Calculated properties

Crystal & Symmetry & Functional & Result \\
\hline
monoclinic KHgO & C2/m, no. 12 & PBEsol+D3(BJ) & theoretical smallest direct gap 1.048 eV \\
V5CuC2 & Immm & PET-MAD-S 1.6 (machine-learned potential) & bulk modulus 205 GPa \\